Calculated properties

Compound; System; Method; Remark; Result
amorphous SiO2 with 4.1 OH per nm²; "reaction O-H* + MoO2Cl2 → O-MoO2Cl* + HCl at a full inhibitor layer of pinacolborane (bound by HBpin + H* → BC6H12O2* + H2; 2.8 per nm²), 1.45 nm² cell, gas at 10 Pa"; transition-state theory on rev-vdW-DF2//r2SCAN+rVV10; "not checked against measurements; one patch of a glass that a learned potential made; the reference layer relaxed to a lower form; the slab has a lower form; with estimated vibrations"; "Arrhenius activation energy of the reaction from the adsorbed state (400 °C) 1.86 eV; log10 of the rate constant of the reaction from the adsorbed state in s⁻¹ (400 °C) -1.6; log10 of the reverse rate constant in s⁻¹ (400 °C) 11.9; log10 of the reaction probability per collision (400 °C) -16.3"
bare Ru(0001); "reaction Ru(EtCp)(dmpd) → C14H19Ru* + H* (by C-H scission; Ru(EtCp)(dmpd) = (2,4-dimethylpentadienyl)(ethylcyclopentadienyl)ruthenium) at a full inhibitor layer of acetylacetone (enol) (bound by Hacac → C5H7O2* + ½ H2; 2.5 per nm²), 1.57 nm² cell, gas at 10 Pa"; transition-state theory on rev-vdW-DF2//r2SCAN+rVV10; "not checked against measurements; the inhibitors move aside, over an unknown barrier; with estimated vibrations"; "Arrhenius activation energy of the reaction from the adsorbed state (250 °C) 1.42 eV; log10 of the rate constant of the reaction from the adsorbed state in s⁻¹ (250 °C) 0.3; log10 of the reverse rate constant in s⁻¹ (250 °C) 9.7; log10 of the reaction probability per collision (250 °C) -11.4"
OH-terminated amorphous TiO2 (4.1 OH nm⁻²); reaction O-H* + HfCp(OMe)3 → O-Hf(C5H5)(OMe)2* + MeOH (HfCp(OMe)3 = (cyclopentadienyl)trimethoxohafnium), 1.46 nm² supercell, gas pressure 10 Pa; transition-state theory on optB88-vdW//r2SCAN+rVV10; "r2SCAN+rVV10 missed its lab check on sticking probabilities; one patch of a glass that a learned potential made; with estimated vibrations"; "Arrhenius activation energy of the reaction from the adsorbed state (250 °C) 0.28 eV; log10 of the rate constant of the reaction from the adsorbed state in s⁻¹ (250 °C) 10.1; log10 of the reverse rate constant in s⁻¹ (250 °C) 8.0; log10 of the reaction probability per collision (250 °C) 0.0"
a-Si3N4 with 4.3 NH2/nm² and 4.3 NH/nm²; reaction NH2* + FC6H4NH2 → C6H5FN* + NH3, 1.16 nm² supercell, gas pressure 10 Pa; transition-state theory on ωB97M-V//r2SCAN+rVV10; "r2SCAN+rVV10 missed its lab check on sticking probabilities; its edge-sharing tetrahedra may be unusually reactive; one patch of a glass that a learned potential made; the adsorbed and transition states count from slightly different forms of the surface; the slab has a lower form; with estimated vibrations"; "Arrhenius activation energy of the reaction from the adsorbed state (250 °C) 1.87 eV; log10 of the rate constant of the reaction from the adsorbed state in s⁻¹ (250 °C) -6.1"
bare W(110); "reaction Hf(MeCp)2Me(OMe) → C14H19HfO* + H* (by C-H scission; Hf(MeCp)2Me(OMe) = methoxo(methyl)bis(methylcyclopentadienyl)hafnium) at a full inhibitor layer of (dimethylamino)trimethylsilane (bound by SiMe3(NMe2) → SiC5H14N* + ½ H2; 2.0 per nm²), 1.48 nm² cell, gas at 10 Pa"; transition-state theory on rev-vdW-DF2//r2SCAN+rVV10; "not checked against measurements; from a constrained structure, not a true saddle; the inhibitors move aside, over an unknown barrier; the top may be a constrained point on the way into the layer; with estimated vibrations"; "Arrhenius activation energy of the reaction from the adsorbed state (250 °C) 0.73 eV; log10 of the rate constant of the reaction from the adsorbed state in s⁻¹ (250 °C) 3.0; log10 of the reverse rate constant in s⁻¹ (250 °C) 4.9; log10 of the reaction probability per collision (250 °C) -11.6"
clean TiN(100); "reaction RuO4 → RuO3* + O* at a full inhibitor layer of butanethiol (bound by BuSH → C4H9S* + ½ H2; 5.6 per nm²), less one molecule per cell,, 1.78 nm² supercell, gas pressure 10 Pa"; transition-state theory on rev-vdW-DF2//r2SCAN+rVV10; "not checked against measurements; from a constrained structure, not a true saddle; its electronic state is in doubt; the adsorbed precursor is ionized, so this holds only at about one per cell; the inhibitors move aside, over an unknown barrier; the reference layer relaxed to a lower form; the top may be a constrained point on the way into the layer; with estimated vibrations"; "Arrhenius activation energy of the reaction from the adsorbed state (250 °C) 0.59 eV; log10 of the rate constant of the reaction from the adsorbed state in s⁻¹ (250 °C) 6.4"
hydroxylated m-ZrO2(-111) surface (4.5 bridging OH/nm²); "reaction O-H* + MoO2Cl2 → O-MoO2Cl* + HCl at a full inhibitor layer of trimethoxy(propyl)silane (bound by Si(nPr)(OMe)3 + H* → SiC5H13O2* + CH4O; 2.3 per nm²), less one molecule per cell,, 1.33 nm² supercell, gas pressure 10 Pa"; transition-state theory on HSE06-D3(BJ)//r2SCAN+rVV10; "not checked against measurements; an unconfirmed saddle; with estimated vibrations"; "Arrhenius activation energy of the reaction from the adsorbed state (400 °C) 0.65 eV; log10 of the rate constant of the reaction from the adsorbed state in s⁻¹ (400 °C) 8.4; log10 of the reverse rate constant in s⁻¹ (400 °C) 8.4; log10 of the reaction probability per collision (400 °C) 0.0"
OH-terminated amorphous Al2O3 (7.2 OH nm⁻²); "reaction O-H* + Hf(NMe2)4 → O-Hf(NMe2)3* + HNMe2 (Hf(NMe2)4 = tetrakis(dimethylamido)hafnium) at a full inhibitor layer of (dimethylamino)trimethylsilane (bound by SiMe3(NMe2) + H* → SiC3H9* + C2H7N; 2.7 per nm²), less one molecule per cell,, 1.11 nm² supercell, gas pressure 10 Pa"; transition-state theory on HSE06-D3(BJ)//r2SCAN+rVV10; "not checked against measurements; one patch of a glass that a learned potential made; the slab has a lower form; with estimated vibrations"; "Arrhenius activation energy of the reaction from the adsorbed state (250 °C) 0.30 eV; log10 of the rate constant of the reaction from the adsorbed state in s⁻¹ (250 °C) 5.7; log10 of the reverse rate constant in s⁻¹ (250 °C) 6.6; log10 of the reaction probability per collision (250 °C) -3.4"
bare copper(111); "reaction HfCl4 → HfCl3* + Cl* at a full inhibitor layer of trichloro(propyl)silane (bound by Si(nPr)Cl3 → SiC3H7Cl2* + Cl*; 2.0 per nm²), less one molecule per cell,, 1.48 nm² supercell, gas pressure 10 Pa"; transition-state theory on r2SCAN+rVV10; "not checked against measurements; with estimated vibrations"; "Arrhenius activation energy of the reaction from the adsorbed state (250 °C) 0.37 eV; log10 of the prefactor of the reaction from the adsorbed state in s⁻¹ (250 °C) 13.1; log10 of the rate constant of the reaction from the adsorbed state in s⁻¹ (250 °C) 9.5; log10 of the reverse rate constant in s⁻¹ (250 °C) 9.8; log10 of the forward rate per site in s⁻¹, ignoring the reverse reaction (250 °C) 4.1"
amorphous HfO2 with 6.7 OH per nm²; reaction O-H* + Hf(NO3)4 → O-Hf(NO3)3* + HNO3, 1.19 nm² cell, gas at 10 Pa; transition-state theory on ωB97M-V//r2SCAN+rVV10; "r2SCAN+rVV10 missed its lab check on sticking probabilities; a lower, reacted state exists; one patch of a glass that a learned potential made"; "Arrhenius activation energy of the reaction from the adsorbed state (250 °C) 0.94 eV; log10 of the rate constant of the reaction from the adsorbed state in s⁻¹ (250 °C) 4.0; log10 of the reverse rate constant in s⁻¹ (250 °C) 9.3; log10 of the reaction probability per collision (250 °C) 0.0"
model native oxide of W: a-WO3, 4.1 OH nm⁻²; "reaction O-H* + Ru(tmm)(CO)3 → O-Ru(CO)3(tmm·H)* (Ru(tmm)(CO)3 = tricarbonyl(trimethylenemethane)ruthenium) at a full inhibitor layer of (dimethylamino)trimethylsilane (bound by SiMe3(NMe2) + H* → SiC3H9* + C2H7N; 2.7 per nm²), 1.46 nm² supercell, gas pressure 10 Pa"; transition-state theory on ωB97M-V//r2SCAN+rVV10; "not checked against measurements; a higher saddle may lie on the way; one patch of a glass that a learned potential made; with estimated vibrations"; "Arrhenius activation energy of the reaction from the adsorbed state (250 °C) 2.68 eV; log10 of the rate constant of the reaction from the adsorbed state in s⁻¹ (250 °C) -12.9; log10 of the reverse rate constant in s⁻¹ (250 °C) 11.7; log10 of the forward rate per site in s⁻¹, ignoring the reverse reaction (250 °C) -22.4"